Computed values

| Compound | System | Theory | Remark | Harmonic wavenumber [cm-1] |
|---|---|---|---|---|
| hexagonal gallium nitride | F–Sn complex (F(i)–Sn(Ga)), charge +1, C1 symmetry, local vibrational mode: the 3rd highest of 3, mainly a stretch of Ga-F, in a phonon gap | PBEsol at r2SCAN's lattice | its lab check passed, but had no case like this | 414 |